Calculated properties

r2SCAN+rVV10 gives MoO2Cl2 on C(111):H (diamond, one H per topmost C) (molecular adsorption, coverage 1.14 nm⁻²) (remark: the gap nearly closes, so it's sensitive to the cell and method) a nearest nonbonded approach of adsorbate Mo to surface H of 3.17 Å, a largest adsorption-induced change in Mo-Cl bond length of 0.011 Å and a largest adsorption-induced change in Mo-O bond length of 0.009 Å.